a-In-Ga-O (cation ratio In:Ga = 2:1), O atom (bonded to 2 In and 1 Ga; 3.54 Å from the defect) at an O vacancy (charge 0; the missing O was bonded to 1 In and 2 Ga; nearest metals Ga at 2.0 Å, In at 2.1 Å, Ga at 2.3 Å, In at 2.4 Å and In at 3.2 Å) by HSE06 on r²SCAN geometries (remark: such values missed their lab check; a learned potential made the glass) → nuclear quadrupole coupling constant C_Q of ¹⁷O 5.57 MHz
In-Ga-Zn oxide (amorphous, 1:3:2 metal atomic ratio), O atom (bonded to 2 Ga and 1 Zn; to 1 Ga and 2 Zn without the defect; 2.02 Å from the defect) at an O vacancy (charge 0; the missing O was bonded to 3 Ga; nearest metals Ga at 1.4 Å, Ga at 1.7 Å, Ga at 1.9 Å, Zn at 3.5 Å and Zn at 3.5 Å) by LAK on r²SCAN geometries (remark: such values missed their lab check; a learned potential made the glass) → nuclear quadrupole coupling constant C_Q of ¹⁷O 5.70 MHz
amorphous InGaZnO$_4$ (a-InGaZnO$_4$), O atom (bonded to 1 In, 1 Ga and 2 Zn; 3.27 Å from the defect) at interstitial H (charge -1; as H on metal; nearest metals In at 1.9 Å, In at 1.9 Å, Ga at 2.8 Å, Ga at 2.8 Å and Zn at 3.2 Å) by HSE06 on r²SCAN geometries (remark: such values missed their lab check; a learned potential made the glass; usually not the lowest form at this charge; includes a lasting rearrangement of the glass) → nuclear quadrupole coupling constant C_Q of ¹⁷O 4.69 MHz
In-Ga-Zn oxide (amorphous, 4:2:3 metal atomic ratio), O atom (bonded to 4 In; 3.23 Å from the defect) at an O vacancy (charge +2; the missing O was bonded to 2 In, 1 Ga and 1 Zn; nearest metals Zn at 1.8 Å, Ga at 2.5 Å, In at 2.6 Å, In at 2.7 Å and Zn at 3.5 Å) by LAK on r²SCAN geometries (remark: such values missed their lab check; a learned potential made the glass; the structure isn't a minimum in HSE06) → nuclear quadrupole coupling constant C_Q of ¹⁷O 1.26 MHz
a-In-Zn-O (cation ratio In:Zn = 1:1), O atom (bonded to 3 In; to 3 In and 1 Zn without the defect; 2.98 Å from the defect) at an O vacancy holding one H (charge -1; as H on metal; the missing O was bonded to 2 In and 1 Zn; nearest metals In at 1.6 Å, In at 1.8 Å, Zn at 2.3 Å, In at 3.2 Å and In at 3.3 Å) by DFT-r2SCAN (remark: such values missed their lab check; a learned potential made the glass; the structure isn't a minimum in HSE06; it may ionize in a larger cell; metals trap two of the electrons, and in HSE06 such forms are almost never as stable as charge +1) → nuclear quadrupole coupling constant C_Q of ¹⁷O 4.65 MHz, η$_Q$ 0.43
amorphous Ga2O3, O atom (bonded to 3 Ga; 3.50 Å from the defect) at an O vacancy (charge 0; the missing O was bonded to 3 Ga; nearest metals Ga at 1.6 Å, Ga at 1.6 Å, Ga at 1.9 Å, Ga at 3.4 Å and Ga at 3.5 Å) by HSE06 on r²SCAN geometries (remark: such values missed their lab check; a learned potential made the glass) → nuclear quadrupole coupling constant C_Q of ¹⁷O 5.49 MHz
a-Ga-Zn-O (cation ratio Ga:Zn = 1:2), O atom (bonded to 1 Ga and 2 Zn; to 1 Ga and 3 Zn without the defect; 2.96 Å from the defect) at an O vacancy holding one H (charge +1; as H on metal; the missing O was bonded to 4 Zn; nearest metals Zn at 1.8 Å, Zn at 2.0 Å, Zn at 2.5 Å, Zn at 3.0 Å and Ga at 3.0 Å) by LAK on r²SCAN geometries (remark: such values missed their lab check; a learned potential made the glass) → nuclear quadrupole coupling constant C_Q of ¹⁷O 3.69 MHz
amorphous In-Ga-Zn oxide (In:Ga:Zn = 5:1:3), O atom (of a hydroxyl; neighbours Zn at 2.09 Å (which has 4 O), Zn at 2.10 Å (4 O), In at 2.21 Å (5 O); H at 0.983 Å; 0.98 Å from the defect) at an O vacancy holding two H (charge +2; as one H on metal and a hydroxyl; the missing O was bonded to 3 In and 1 Ga; nearest metals Ga at 1.8 Å, In at 2.3 Å, In at 2.3 Å, In at 2.3 Å and In at 3.5 Å) by HSE06 on r²SCAN geometries (remark: such values missed their lab check; a learned potential made the glass) → nuclear quadrupole coupling constant C_Q of ¹⁷O -5.25 MHz, η$_Q$ 0.73
amorphous In-Ga-Zn oxide (In:Ga:Zn = 1:1:2), O atom (bonded to 1 In, 1 Ga and 1 Zn; 3.14 Å from the defect) at interstitial H (charge -1; as a hydroxyl; nearest metals Zn at 2.3 Å, In at 2.5 Å, In at 2.8 Å, Zn at 2.8 Å and Ga at 3.1 Å) by LAK on r²SCAN geometries (remark: such values missed their lab check; a learned potential made the glass; it may ionize in a larger cell; metals trap two of the electrons, and in HSE06 such forms are almost never as stable as charge +1; includes a lasting rearrangement of the glass) → nuclear quadrupole coupling constant C_Q of ¹⁷O 4.70 MHz
In-Ga-Zn oxide (amorphous, 3:1:2 metal atomic ratio), O atom (bonded to 4 In; 3.05 Å from the defect) at interstitial H (charge -1; as H on metal; nearest metals Zn at 1.7 Å, In at 1.9 Å, Ga at 2.4 Å, Zn at 3.2 Å and In at 3.3 Å) by DFT-r2SCAN (remark: such values missed their lab check; a learned potential made the glass; usually not the lowest form at this charge) → nuclear quadrupole coupling constant C_Q of ¹⁷O 2.41 MHz, η$_Q$ 0.74
In-Ga-Zn oxide (amorphous, 10:1:1 metal atomic ratio), O atom (bonded to 2 In, 1 Ga and 1 Zn; 3.67 Å from the defect) at interstitial H (charge +1; as a hydroxyl; nearest metals Zn at 2.2 Å, In at 2.6 Å, In at 2.7 Å, In at 2.8 Å and In at 2.9 Å) by LAK on r²SCAN geometries (remark: such values missed their lab check; a learned potential made the glass) → nuclear quadrupole coupling constant C_Q of ¹⁷O -2.69 MHz
In-Ga-Zn oxide (amorphous, 1:1:4 metal atomic ratio), O atom (bonded to 1 In and 3 Zn; 3.76 Å from the defect) at an O vacancy holding two H (charge +2; as one H on metal and a hydroxyl; the missing O was bonded to 1 Ga and 2 Zn; nearest metals Ga at 1.8 Å, Zn at 1.9 Å, Zn at 2.9 Å, Ga at 3.3 Å and Zn at 3.4 Å) by LAK on r²SCAN geometries (remark: such values missed their lab check; a learned potential made the glass) → nuclear quadrupole coupling constant C_Q of ¹⁷O 1.56 MHz
In-Ga-Zn oxide (amorphous, 3:1:1 metal atomic ratio), O atom (bonded to 4 In; 3.93 Å from the defect) at interstitial H (charge -1; as H on metal; nearest metals In at 1.8 Å, In at 2.2 Å, Ga at 2.9 Å, In at 3.0 Å and Zn at 3.7 Å) by HSE06 on r²SCAN geometries (remark: such values missed their lab check; a learned potential made the glass; usually not the lowest form at this charge; includes a lasting rearrangement of the glass) → nuclear quadrupole coupling constant C_Q of ¹⁷O 1.59 MHz
amorphous In-Zn oxide (In:Zn = 1:2), O atom (bonded to 1 In and 2 Zn at 1.91 to 2.07 Å), defect-free, quenched sample 1 by r²SCAN with semicore states (remark: such values missed their lab check; a learned potential made the glass) → nuclear quadrupole coupling constant C_Q of ¹⁷O 3.74 MHz
amorphous In$_2$O$_3$ (a-In$_2$O$_3$), O atom (bonded to 4 In at 2.18 to 2.26 Å), defect-free, quenched sample 1 by LAK on r²SCAN geometries (remark: such values missed their lab check; a learned potential made the glass; the sign means little, as η is near 1) → nuclear quadrupole coupling constant C_Q of ¹⁷O -1.65 MHz
In-Ga-Zn oxide (amorphous, 2:2:1 metal atomic ratio), O atom (bonded to 3 In and 1 Ga at 1.88 to 2.48 Å), defect-free, quenched sample 5 by HSE06 on r²SCAN geometries (remark: such values missed their lab check; a learned potential made the glass) → nuclear quadrupole coupling constant C_Q of ¹⁷O -3.80 MHz